* gas-phase reaction Al(iPr-amd)I2 → AlHI2 + CH3CH(CH3)NC(CH3)NC(CH3)CH3, iPr-amd: N,N'-diisopropylacetamidinate: ωB97M(2)//PBE0-D3(BJ) (remark: not checked against measurements) molar enthalpy of reaction at 298 K 315.1 kJ mol⁻¹
* gas-phase reaction Al(N(CH3)2)2(MeCp) → Al(N(CH3)2)2 + MeCp: RPBE//PBE0-D3(BJ) (remark: not checked against measurements) molar enthalpy of reaction at 298 K 224.5 kJ mol⁻¹
* gas-phase reaction Si(CH3)3(OC(CH3)(CHC(CH3)(O))) → Si(CH3)3(OC(CH2)(CHC(CH3)(O))) + H: ωB97M(2)//PBE0-D3(BJ) (remark: not checked against measurements) molar enthalpy of reaction at 298 K 375.3 kJ mol⁻¹
* the gas-phase reaction In(OEt)3 + H2S → In(OEt)2(SH) + EtOH: CCSD(T)//PBE0-D3(BJ) (remark: not checked against measurements) reaction enthalpy change, ΔH_rxn (298 K) -58.2 kJ mol⁻¹
* gas-phase reaction BiEt3 + NH3 → BiEt2(NH2) + C2H6: ωB97M-V//PBE0-D3(BJ) (remark: not checked against measurements) reaction enthalpy change, ΔH_rxn (298 K) -8.9 kJ mol⁻¹, Gibbs free energy change of the reaction at 298 K and 1 bar -13 kJ mol⁻¹, Gibbs free energy change of the reaction at 500 K and 1 bar -17 kJ mol⁻¹, Gibbs free energy change of the reaction at 700 K and 1 bar -21 kJ mol⁻¹
* gas-phase reaction ZrEt(OMe)3 → ZrH(OMe)3 + C2H4: ωB97M-V//PBE0-D3(BJ) (remark: not checked against measurements) reaction enthalpy change, ΔH_rxn (298 K) 113.7 kJ mol⁻¹, Gibbs free energy change of the reaction at 298 K and 1 bar 72 kJ mol⁻¹, Gibbs free energy change of the reaction at 500 K and 1 bar 41 kJ mol⁻¹, Gibbs free energy change of the reaction at 700 K and 1 bar 11 kJ mol⁻¹
* the gas-phase oxidative addition Ir(C2H4)Cp + HI → IrH(C2H4)CpI: ωB97M-V//ωB97X-D3(BJ) (remark: this method missed its lab check on transition metals' reaction enthalpies) enthalpy change from reactants to products at 298 K -231.0 kJ mol⁻¹, reaction Gibbs free energy (T = 100 °C, p = 1 bar) -173.6 kJ mol⁻¹, reaction Gibbs free energy (T = 200 °C, p = 1 bar) -157.9 kJ mol⁻¹, reaction Gibbs free energy (T = 300 °C, p = 1 bar) -142.2 kJ mol⁻¹, reaction Gibbs free energy (T = 400 °C, p = 1 bar) -126.4 kJ mol⁻¹
* gas-phase reaction SbH2(NEt2) → SbH3 + EtN=CHMe: r2SCAN-D4//PBE0-D3(BJ) (remark: not checked against measurements) reaction enthalpy change, ΔH_rxn (298 K) 46.8 kJ mol⁻¹
* gas-phase reaction SiH₃N(CH₃)₂ + N₂H₄ → SiH₃NHNH₂ + HN(CH₃)₂: PW6B95-D3(BJ)//ωB97X-D3(BJ) enthalpy change from reactants to products at 298 K 1.6 kJ mol⁻¹
* gas-phase reaction Sn(tBu)(NMe2)3 + HF → SnF(NMe2)3 + isobutane: CCSD(T)//PBE0-D3(BJ) (remark: not checked against measurements) reaction enthalpy change, ΔH_rxn (298 K) -82.6 kJ mol⁻¹
* gas-phase reaction BMe2(NiPr2) → BHMe2 + iPrN=CMe2: ωB97M(2)//PBE0-D3(BJ) (remark: not checked against measurements) reaction enthalpy change, ΔH_rxn (298 K) 190.3 kJ mol⁻¹
* gas-phase reaction TaCl4(OEt) → TaHCl4 + MeCHO: PBE0-D3(BJ) (remark: not checked against measurements) reaction enthalpy change, ΔH_rxn (298 K) 221.4 kJ mol⁻¹, reaction entropy change at 298 K, 1 bar 167 J/(mol K)